Pb4H6Cl10Si4 [P-1], pressure: 1.5 GPa by DFT (LDA) (remark: doubtful) → hole mass (harmonic mean over directions) 4.659 m_e
Sr2Pb4O4BrCl3 [P1], -1% biaxial strain in the (001) plane by r2SCAN+rVV10 → hole mass (harmonic mean over directions) 2.427 m_e, energy relative to the unstrained cell 1.053 meV/atom, mean in-plane stress, positive in tension -0.558 GPa